Calculations on GaAs (F-43m) with F on 6.25% of the As sites (1.4×10²¹ cm⁻³) (periodic array of neutral dopants, at the undoped r2SCAN lattice, site symmetry mm2, no spin-orbit coupling) with TASK on r2SCAN geometries (remark: not checked against measurements; the host is distorted throughout the cell) yield an energy of the L valley above the CBM (undoped) of 0.340 eV and a change with doping in the height of the L valley above the conduction band edge of -0.055 eV. With r²SCAN, we obtain for an O atom (bonded to 2 Ga and 2 Zn; 2.84 Å from the defect) at interstitial H (charge -1; as a hydroxyl; nearest metals Zn at 2.3 Å, Ga at 2.4 Å, Ga at 2.5 Å, Ga at 2.7 Å and Ga at 2.8 Å) in gallium zinc oxide (amorphous, 2 Ga per 1 Zn) (remark: not checked against measurements; a learned potential made the glass; metals trap two of the electrons; includes a lasting rearrangement of the glass; without the cell's charged background, about 0.2 eV higher per unit of positive charge; with the core hole its sign may differ) a ΔEB(O 1s, initial state) with respect to the pristine-film O average of 0.34 eV and an O 1s BE shift (initial state only, same atom, defective minus pristine) of 0.00 eV. Calculations on H-precovered (19.2 nm⁻²), Al-terminated θ-CuAl2(001) with adsorbed HI (A = 1.46 nm²) with r2SCAN+rVV10//rev-vdW-DF2 (remark: the same calculation in rev-vdW-DF2 missed its lab check on clean surfaces; the surface itself rearranges) yield an E_ads (negative if bound) of -0.25 eV. Calculations on the N(C)–Va(C) pair in diamond (C) (trigonal C_3v center, charge q = -1) with PBEsol at r2SCAN's lattice yield a mean N–C distance (defect N to 3 C neighbours) of 1.472 Å.